Calculated properties

InPaSe$_3$ (space group Cmcm, No. 63) by r²SCAN with spin–orbit coupling => spin splitting of the valence band 0.00 meV, k-linear spin-splitting coefficient of the valence band 0.00 eV Å, magnitude of the conduction-band spin splitting 0.00 meV, spin-splitting strength α in the conduction band 0.00 eV Å
YHfRh2 (space group P4/mmm) by r2SCAN => bulk modulus 144 GPa
AgBO2 (space group Cc) by r2SCAN => stiffness coefficient c$_{11}$ 14.7 GPa, stiffness coefficient c$_{12}$ 17.2 GPa, stiffness coefficient c$_{13}$ 23.8 GPa, stiffness coefficient c$_{22}$ 55.6 GPa, stiffness coefficient c$_{23}$ 24.4 GPa, stiffness coefficient c$_{33}$ 151 GPa
Pd2PtZn4 (space group Cmmm) by r2SCAN => stiffness coefficient c$_{11}$ 179 GPa, stiffness coefficient c$_{12}$ 128 GPa, stiffness coefficient c$_{13}$ 120 GPa, stiffness coefficient c$_{22}$ 241 GPa, stiffness coefficient c$_{23}$ 75.0 GPa, stiffness coefficient c$_{33}$ 203 GPa